compound  symmetry  system  functional  calculated band gap [eV]  experiment
Ca4SnTe5  I4/mmm  -  DFT-HSE06  1.01  -
CuBe4  R-3m  -  DFT-r2SCAN  0.00  -
anatase (TiO2)  -  -  r2SCANh  3.40  band gap 3.2 eV (anatase)
ThHf3Zr4TeS23  Pm  -  r2SCAN+rVV10  0.44  -
ScAl3O6  Cm  -  DD-r2SCANH  7.89  -
Tl5SrTiNbSe8  Pc  -  DFT-HSE06  2.37  -
Sr3AgHBrF3  Imm2  start: r²SCAN  GW (G0W0@r2SCAN)  2.49  -
half-Heusler ZrCoBi  -  -  DFT-HSE06  1.31  -
tetragonal PbTiO3  P4mm  -  DFT-r2SCAN  2.15  -
Li2CuVS4  P222  -  DFT-HSE06  2.14  -
CuAu-ordered GaAlAs2  -  -  DD-RSH-CAM with spin-orbit coupling  1.94  -
Y2CF2  P-3m1  -  DFT-HSE06  1.95  -
Hg2Cd2ZnTe5  I-4m2  -  DFT-HSE06  0.88  -
Ga5P3Se3  Pc  -  DFT-HSE06  2.05  -
Ca3GeSe4  R-3m  -  DFT-HSE06  2.27  -
(SF3)(BF4)  P2_13  -  DFT-HSE06  7.47  -